Simulation summary

- Ag3Au (I4/mmm, No. 139), -1% isotropic strain within the (001) plane: EAM (force field) energy relative to the unstrained cell 1.038 meV/atom, mean in-plane stress, positive in tension -1.019 GPa
- Hg3Cd2S3Se2 (Imm2, No. 44), -1.2% isotropic strain within the (001) plane: PBEsol energy relative to the unstrained cell 1.057 meV/atom, mean in-plane stress, positive in tension -0.537 GPa
- W2N (P6_3/mmc, No. 194), +0.8% isotropic strain within the (0001) plane: PET-OMAD-S (machine-learned potential) energy relative to the unstrained cell 2.670 meV/atom, mean in-plane stress, positive in tension 4.551 GPa
- zinc-blende AlAs, +1% isotropic strain within the (111) plane: PBEsol energy relative to the unstrained cell 2.183 meV/atom, mean in-plane stress, positive in tension 1.534 GPa